Simulation summary

* Fe4Co3Ni (I4/mmm): DFT (PBEsol) density 8.684 g/cm³, mean distance to the nearest neighbour 2.417 Å, lattice constant a 3.968 Å, lattice constant c 11.15 Å, mean distance from the Co site to its 12 nearest neighbours 2.547 Å
* AgCd2GaTe4 (Pm): PET-MAD-S 1.6 (machine-learned potential) lowest optical phonon at the zone centre (negative if imaginary) 15.42 cm⁻¹